Simulation summary

Ti2LiO4 [Imma, no. 74] | r2SCAN+U | net moment 0.00 μB/atom
Be7Co2Si2 [Pm, no. 6] | DFT-PBE | net moment 0.00 μB/atom
LiCo2O4 [C2/c] | r2SCAN+U | net moment 0.00 μB/atom
Mn2Na3O5 [P-1, no. 2] | r2SCAN+U (remark: the magnetic order is undecided) | net moment 0.70 μB/atom
W2Sr2Cs2O9 [P-3m1, no. 164] | DFT (r2SCAN) | net moment 0.00 μB/atom
Hf2K2O5 [Fddd, no. 70] | DFT-PBE | net moment 0.00 μB/atom
Ni2VLiSb2 [R3m, no. 160] | DFT-PBEsol | net moment 0.00 μB/atom
NbSr2N3 [C2/c, no. 15] | hybrid DFT (HSE06) | net moment 0.00 μB/atom